Simulation summary

Formula & Case & Method & Remark & Quadrupole coupling C_Q of ¹⁷O [MHz] & Field-gradient asymmetry η \\
\hline
amorphous InGaZnO4 & O atom (bonded to 3 In and 1 Zn; 3.63 Å from the defect) at an O vacancy (charge +2; the missing O was bonded to 1 Ga and 3 Zn; nearest metals Zn at 2.1 Å, Zn at 2.6 Å, Zn at 2.7 Å, Ga at 2.9 Å and In at 3.5 Å) & r²SCAN & such values missed their lab check; a learned potential made the glass & -3.26 & 0.68 \\